Simulation summary

SrPd2Pb2 (C2/m) / r²SCAN / atomic volume: 25.7 Å³/atom
Bi7Ta3O18 (P1, No. 1) / r²SCAN / net magnetization: 0.00 μB/atom
Fe2Ni7 (P-31m, No. 162) / r²SCAN / modulus of rigidity: 90 GPa / Young's modulus E: 236 GPa
HfTaP (Pnma, No. 62) / r²SCAN / D_calc: 13.03 g/cm3 / energy relative to the most stable decomposition products: -53 meV atom⁻¹ / cohesive energy per atom: 6.97 eV/atom / N(EF): 0.45 per eV per atom